First-principles data

| formula | space group | case | functional | remark | result |
|---|---|---|---|---|---|
| two-atom system of uncharged Na and Sr in free space | - | lowest electronic state found, relative to the separate atoms | scalar-relativistic ωB97M-V | not checked against measurements | energy relative to the separated atoms at R = 0.5 Å 882.0 eV; energy relative to the separated atoms at R = 0.6 Å 511.7 eV; energy relative to the separated atoms at R = 0.7 Å 300.7 eV; energy relative to the separated atoms at R = 0.8 Å 186.1 eV; energy relative to the separated atoms at R = 0.9 Å 121.9 eV; energy relative to the separated atoms at R = 1 Å 83.86 eV |
| zinc monoxide | - | nitrogen–zinc defect pair (N_{O}–Zn_{i}), charge +2, spin 1/2, about C1 symmetry, nucleus: O with 4 Zn at 1.94 to 1.99 Å, 3.18 Å from the atom with the most spin | HSE | - | Fermi contact hyperfine coupling a_iso of ¹⁷O -10.3 MHz; oxygen-17 anisotropic hyperfine constant b, defined by A∥ = a + 2b -8.09 MHz; ¹⁷O C_Q -0.79 MHz; nuclear quadrupole coupling asymmetry η 0.65; spin density integrated over the atom's Voronoi cell 0.046 electrons; s-orbital spin population in the atom's PAW sphere 0.002 electrons |
| MoSi2 | - | step along [3-31] on the (110) surface, C11b structure, unreconstructed, one layer high, from the vicinal (2 1 -3) surface with terraces 3.4 Å wide | GGA-PBEsol | such dipoles came out smaller than the few measured ones | step dipole per period along the edge (positive values lower the work function) 0.008 D |
| interstitial Zn in amorphous Ti37Al27C36 | - | relaxed from the largest voids, mean over sites | PBEsol on r²SCAN geometries | not checked against measurements; a learned potential made the glass; the glass settled further at some sites | heat of solution relative to bulk Zn 0.27 eV |
| a-SiO2 | - | reaction Si-O + H2 → Si-H + H-O of one molecule with one Si-O bond, at one 1.63 Å bond picked as typical, with the attacked Si bonded to 4 O, and the leaving O to 2 Si at an angle of 142° to the bond | PBE0-D3(BJ) on r²SCAN+rVV10 geometries | barely checked against measurements; a learned potential made the glass; probably about 0.2 eV too low, to judge by coupled cluster on molecules | transition-state energy relative to the gas-phase molecule and pristine glass 2.63 eV; reaction barrier measured from the molecule's most stable state beside the bond 2.77 eV |
| the gas-phase dissociation WI3 → WI2 + I | - | - | CCSD(T)//ωB97X-D3(BJ) | not checked against measurements | BDE at 0 K 3.00 eV |
| V_O in amorphous Ga-Zn-O (Ga:Zn = 5:1 at. ratio) | - | 174-atom sample no. 2 | r²SCAN + transition-state theory | a learned potential made the glass; not checked against measurements | base-10 logarithm of the defect diffusivity in cm²/s at 100 °C, Fermi energy at the conduction band edge, with trapping at charge 0 -22.9; base-10 logarithm of the defect diffusivity in cm²/s at 200 °C, Fermi energy at the conduction band edge, with trapping at charge 0 -18.2; base-10 logarithm of the defect diffusivity in cm²/s at 300 °C, Fermi energy at the conduction band edge, with trapping at charge 0 -15.1; base-10 logarithm of the defect diffusivity in cm²/s at 400 °C, Fermi energy at the conduction band edge, with trapping at charge 0 -13.0 |
| second intermediate in the aqueous cleavage of the Si-N bond of Si(NHSiH3)(NH2)2-NH2 (a cluster model of silicon nitride) by acid hydrolysis with H3O⁺ | - | 3 further explicit waters, etchant at 1 mol/L, associative path; at this point: adduct | ωB97M-V/SMD//B3LYP-D4 | - | WBI(Si–N_leaving) 0.39; IAO charge on the central Si atom 1.72 e; net atomic charge of the leaving N from IAO population analysis -0.77 e; Wiberg bond index of the newly formed Si–O bond 0.56 |
| the gas-phase dissociative electron attachment e⁻ + CdBr2 → CdBr⁻ + Br | - | - | CCSD(T)//ωB97X-D3(BJ) | not checked against measurements | reaction threshold energy from thermochemistry at 0 K 0.95 eV |
| o-Hf0.5Zr0.5O2(100)/a-SiO2 heterostructure | - | O atom (bonded to 3 Si at 1.80 to 1.86 Å; 4.7 Å from the defect's centre; 4.7 Å into the amorphous SiO2 from the interface) at an O vacancy (charge +2; 4.6 Å into the amorphous SiO2 from the interface) in a stack | PBEsol ΔSCF on HSE06 geometries | atoms' shifts narrowly missed their lab check; one small model of the interface; the alloy is an ordered stand-in; atoms move off their sites; includes this model's interface dipole; not converged with the cell's size | core-level O 1s binding-energy shift (relative to the mean line inside the orthorhombic Hf0.5Zr0.5O2 without the defect) 4.24 eV; initial-state part of the O 1s shift (relative to the mean line inside the orthorhombic Hf0.5Zr0.5O2 without the defect) 3.14 eV |
| CaNiN | P42/mmc | (101) top surface, current along [010], single crystal with fully diffuse surfaces | r²SCAN + a Boltzmann size-effect model | not checked against measurements; its bulk resistivity comes from a calculation that missed its lab check | 295 K resistivity of a square nanowire, 5 nm × 5 nm cross-section 6.92 micro-ohm cm; 295 K resistivity of a square nanowire, 10 nm × 10 nm cross-section 4.85 micro-ohm cm; 295 K resistivity of a square nanowire, 20 nm × 20 nm cross-section 3.78 micro-ohm cm |
| transition state of the gas-phase reaction Ru(chd)(CO)2 + Si(CH3)(OSiH3)3 → Ru(Si(OSiH3)3)(CH3)(chd)(CO)2 | - | singlet path; second reactant: a molecular model of a methyl; surface modeled: a low-k organosilicate; chd: 1,3-cyclohexadiene | ωB97X-D3(BJ) | - | Si···C separation in the bond undergoing cleavage 1.95 Å; Mayer bond order of the breaking Si–C bond 0.91; Ru···Si separation in the nascent bond 2.75 Å; Mayer's bond order for the nascent ruthenium-silicon bond 0.29; Ru···C separation in the nascent bond 2.45 Å; Mayer's bond order for the nascent ruthenium-carbon bond 0.29 |
| wurtzite GaN with germanium substituted on 18.8% of cation sites and a compensating cation-vacancy concentration of 6.25% of cation sites | - | stress-free, one quasi-random Ga36Ge9N48 cell | r²SCAN+rVV10 | not checked against measurements | square of the thickness-mode electromechanical coupling factor k_t 1.8 % |
| HfZrO4 | Pc | Al on Hf's site next to a vacancy of O, polar orthorhombic phase, Hf and Zr in alternate (001) planes, charge 0, spin 1/2, on the O site with 2 Hf and 2 Zr at a mean 2.19 Å, about C1 symmetry, nucleus: O with 2 Hf at 2.14 to 2.21 Å and 2 Zr at 2.14 to 2.26 Å, 2.21 Å from the atom with the most spin | PBEsol on HSE06 geometries | - | Fermi contact hyperfine coupling a_iso of ¹⁷O -8.64 MHz; oxygen-17 anisotropic hyperfine constant b, defined by A∥ = a + 2b -3.08 MHz; ¹⁷O C_Q -1.34 MHz; spin density integrated over the atom's Voronoi cell 0.054 electrons |
| gaseous (bis(trimethylsilyl)amido)diethylindium (InEt2(hmds)) | - | In atom (bonded to N and 2 C), isolated molecule | HSE06 ΔSCF on r²SCAN+rVV10 geometries | its lab check passed, but lacked some of these elements; its calibration, in a metal, may not carry over | indium 3d5/2 ionisation energy referred to the vacuum level and calibrated against one measured line 450.27 eV |
| YNi4P2 (yttrium nickel phosphide) | P42/mnm, #136 | r2SCAN structure | r²SCAN + spin-orbit coupling + Boltzmann transport with a constant relaxation time | the same calculation in r2SCAN missed its lab check on Hall coefficients for a constant mean free path | ordinary R_H (B ∥ a, B → 0, 295 K) 3.53 ×10⁻¹⁰ m³/C; low-field ordinary Hall coeff. (295 K, B ∥ c, n-type negative) 9.20 ×10⁻¹⁰ m³/C; direction-averaged initial slope dρ_H/dB of the ordinary Hall resistivity at 295 K (negative if electron-like) 5.42 ×10⁻¹⁰ m³/C |
| alpha-aluminium oxide | - | gallium atom occupying an aluminum lattice site, neutral, 1e20 defects/cm³ | HSE06 (partly with r²SCAN force constants) + T-matrix and Boltzmann transport | the same calculation in r2SCAN missed its lab check | phonon thermal conductivity normal to the c-axis at 300 K 31.8 W m-1 K-1; phonon thermal conductivity parallel to the c-axis at T = 300 K 32.7 W m-1 K-1 |
| zinc-blende Si0.5Ge0.5 | F-43m, #216 | mercury atom occupying a silicon lattice site, an ordered alloy, net spin 1 μB at charge -1 and 0 μB at charge -2 | DD-r²SCAN | such barriers missed their lab check, and real ones can be far lower | E_b,n (classical, CC diagram, q = -1 before capture) 0.22 eV; E_b (Marcus), electron capture, q = -1 0.31 eV; Marcus-theory energy barrier to hole capture, initial charge -2 0.62 eV |
| Rh adatom at a close-packed Ir(100) step | - | - | transition-state theory on PBEsol with r²SCAN+rVV10's prefactor | the same calculation in r2SCAN+rVV10 missed its lab check on barriers | per-path rate constant for interlayer hopping down the step at 25 °C 9.6e-13 s⁻¹; per-path rate constant for interlayer hopping down the step at 100 °C 8.1e-08 s⁻¹; per-path rate constant for interlayer hopping down the step at 250 °C 0.034 s⁻¹; per-path rate constant for interlayer hopping down the step at 400 °C 44 s⁻¹ |
| polar orthorhombic HfO2 (space group Pca2_1) with 3.12% of the cations replaced by Y and 3.12% by Nb | - | stress-free, one quasi-random Hf30YNbO64 cell | HSE06 on r²SCAN+rVV10 geometries | not checked against measurements | computed bandgap energy (counting any defect levels) 4.64 eV |
| Al substituting for Sc at the coincidence interface of Al3Sc(111) with two sheets of graphene | - | one antisite atom per 0.87 nm², matched at 3:16 surface cells, rotated by 30°, graphene strained by 1.8% and 1.8% | r²SCAN+rVV10 | not checked against measurements; an idealized interface, with no sites tried inside the graphene | solute binding energy at the most stable site relative to a substitutional site in bulk Al3Sc, negative if bound -0.95 eV |
| platinum monosilicide | Pnma, #62 | free-standing (001) nanofilm (thickness 1.19 nm), 16 atomic layers, both faces Si-terminated and cut 0.66 Å above the next Pt layer, 300 K, current along [010], by projection on atomic spheres | r²SCAN | - | relative contribution of atomic layer 7 from the top (platinum) to the ballistic conductance 7.5 %; relative contribution of atomic layer 8 from the top (silicon) to the ballistic conductance 2.5 % |
| decomposition of adsorbed Si(CH3)(OH) to adsorbed SiCH3 and adsorbed OH on the Mo(110) surface | - | - | rev-vdW-DF2 | not checked against measurements | reaction energy E_rxn, non-interacting separate adsorbates -0.71 eV |
| two-atom system of uncharged Na and Sc in free space | - | lowest electronic state found, classical scattering by the repulsive part of the potential, Na striking Sc at rest, by laboratory energy | scalar-relativistic r²SCAN | not checked against measurements | elastic stopping cross section at 151 eV 197 eV Å²; elastic stopping cross section at 453 eV 303 eV Å²; elastic stopping cross section at 1511 eV 467 eV Å²; elastic stopping cross section at 4534 eV 593 eV Å² |